Calculated properties

formula & system & functional & remark & core-level Rh 3d5/2 binding energy (from the Fermi level, calibrated to one measured line) [eV] & core-level Rh 3d5/2 binding-energy shift (relative to the substrate's own line) [eV] \\
\hline
bare Rh(111) slab & surface Rh atom (bonded to 9 Rh, and to Al of the adsorbate; level with the adsorbate-free surface's top heavy atom) beside reacted AlHMe2 (split into C2H6Al (on Rh) and H (on Rh)), 1.01 nm⁻² coverage & PBEsol ΔSCF on r2SCAN+rVV10 geometries & its lab check passed, but had no case like this; other products may be lower & 306.81 & -0.41 \\